{"compound": "adsorption structure of C2H6 on bare, non-hydroxylated m-HfO2(-111)", "system": "molecular adsorption, coverage 0.76 nm⁻²", "method": "r²SCAN+rVV10", "E_ads (negative for stable adsorption) [eV]": -0.43}
{"compound": "ZnS", "space_group": "F-43m, No. 216", "system": "90-degree Shockley partial, Burgers vector 1/6⟨112⟩, line along ⟨110⟩, glide plane (111), core structure: glide set, unreconstructed, dipole array with cores 18 Å apart", "method": "r²SCAN", "remark": "not checked against measurements", "most acute bond angle at the zinc core [deg]": 90, "upper limit of the bond-angle range at the Zn core [deg]": 121, "minimum relative change in atomic Voronoi volume at the Zn core, relative to bulk [%]": -3.8, "upper limit of the per-atom Voronoi volume change with respect to the perfect crystal, Zn core [%]": 13.2}
{"compound": "Hf-substituted perovskite SrTiO3 (1 Hf on Ti sites per 4 formula units)", "system": "(001) film coherently strained to SrMoO3, space group P1, pseudocubic axes with a ≤ b", "method": "r²SCAN+rVV10", "remark": "not checked against measurements; for one orientation of the dopants", "lattice constant a [angstrom]": 3.961, "cell parameter along the b axis [angstrom]": 3.961, "unit-cell dimension c [angstrom]": 3.954, "V/Z [Å³]": 62.03, "average cation–anion–cation bond angle between linked octahedra [deg]": 167.2, "maximum lattice angle deviation from 90° [deg]": 0.1}
{"compound": "amorphous indium gallium zinc oxide with an atomic ratio of In:Ga:Zn = 4:2:3", "system": "O atom (of a hydroxyl; neighbours Ga at 1.84 Å (which has 4 O), Zn at 1.93 Å (4 O); H at 1.039 Å; 1.04 Å from the defect) at interstitial H (charge -1; as a hydroxyl; nearest metals Ga at 2.2 Å, Zn at 2.2 Å, Ga at 2.5 Å, Zn at 2.6 Å and In at 3.1 Å)", "method": "LAK on r²SCAN geometries", "remark": "such values missed their lab check; a learned potential made the glass; metals trap two of the electrons, and in HSE06 such forms are almost never as stable as charge +1; includes a lasting rearrangement of the glass", "nuclear quadrupole coupling constant C_Q of ¹⁷O [MHz]": 4.78, "ηQ": 0.65}
{"compound": "the reaction SiCl2N(C(CH3)(NCH(CH3)2))(CH(CH3)2)* → iPr-amd* + SiCl2* on Ni/Si-terminated NiSi(111)", "system": "iPr-amd: N,N'-diisopropylacetamidinate", "method": "optB88-vdW//rev-vdW-DF2", "remark": "not checked against measurements", "reaction energy with each species adsorbed separately [eV]": -0.55}
{"compound": "ZrO2 in the polar orthorhombic Pca2_1 structure with Al replacing 12.5% and Ge replacing 6.25% of the cations, charge-balanced by vacancies on 3.12% of the O sites", "system": "σ = 0, single SQS configuration, Zr26Al4Ge2O62", "method": "r²SCAN+rVV10", "remark": "not checked against measurements; the polar phase is strongly distorted", "a [angstrom]": 5.276, "unit-cell edge b [angstrom]": 5.014, "cell length c [angstrom]": 5.049}
{"compound": "distorted cubic TaN(100), bare, with adsorbed C2H6", "system": "molecular adsorption, coverage 0.65 nm⁻²", "method": "r²SCAN+rVV10", "remark": "the thin slab distorts; the surface is metastable, as it has a lower form", "net Bader charge of the adsorbate [e]": -0.03, "ΔΦ [eV]": -0.19}
{"compound": "the reaction WO2Cl2* + SiH3* → WO2Cl* + SiH3Cl* on Si-terminated tetragonal WSi2(112)", "method": "rev-vdW-DF2", "TS W···Cl distance (bond cleavage) [angstrom]": 2.64, "r(Cl···Si) of the newly forming bond in the transition structure [angstrom]": 2.47, "imaginary frequency of the transition state (magnitude, rigid slab) [cm^-1]": 166, "total net Bader charge of the adsorbed species in the TS geometry [e]": -1.62, "zero-point energy correction to the forward activation energy [eV]": 0.00}
{"compound": "gaseous Co(SiH3)⁺", "system": "quartet, cation of: (silyl)cobalt", "method": "PBE0-D3(BJ)//ωB97X-D3(BJ)", "remark": "the doublet is spin-contaminated, so the true gap may differ much", "ΔE_elec (doublet − quartet) [eV]": 0.40}
{"compound": "aqueous Sc(OH)F(H2O)-OSc(OH)2(H2O) + H3PO4 reaction (Sc–O cleavage, Sc2O3 cluster model)", "system": "with 3 extra explicit water molecules and 1 M etchant, route where the new group first attaches to the metal", "method": "PBE0-D3(BJ)/SMD//B3LYP-D4", "remark": "this method missed its lab check; rough, as its top isn't a saddle; the metal has fewer neighbors than in many solids, so may react far more easily than its film; the metal may hold too few waters; ωB97M-V's barriers on metals are below measured ones; forms with a further bridge, which can be much lower, were left out", "ΔG‡(25 °C, largest rise from reactants or any earlier minimum) [kJ/mol]": 23.5, "log10 of the per-bond transition state theory rate in s⁻¹ at 25 °C in 1 M etchant": 8.7}
{"compound": "α-cristobalite SiO2(101) with 4.9 NH2 per nm²", "system": "band of the antisymmetric N-H stretch of hydrogen-bonded NH2 bonded to Si (one mode per cell) at the reacting site after the step N-H* + Hf(NEtMe)4 → N-Hf(NEtMe)3* + HNEtMe, 1.6 nm² cell", "method": "PBEsol", "remark": "not checked against measurements; one of several forms of this termination; the product may have lower forms", "surface-normal component of the infrared intensity per cell [km/mol]": 51}
{"compound": "HfSiO4", "space_group": "I41/amd, No. 141", "system": "oxygen-site fluorine, charge state +1", "method": "r²SCAN", "atoms-in-molecules (AIM) charge of one silicon atom 1.7 Å from the defect's center [e]": 3.19, "atoms-in-molecules (AIM) charge of one hafnium atom 2.3 Å from the defect's center [e]": 2.73, "atoms-in-molecules (AIM) charge of one oxygen atom 2.4 Å from the defect's center [e]": -1.49, "atoms-in-molecules (AIM) charge of one hafnium atom 2.5 Å from the defect's center [e]": 2.74, "atoms-in-molecules (AIM) charge of one oxygen atom 2.5 Å from the defect's center [e]": -1.49, "average net Bader charge of 4 oxygen atoms at a distance of 2.7 Å from the defect centre [e]": -1.48}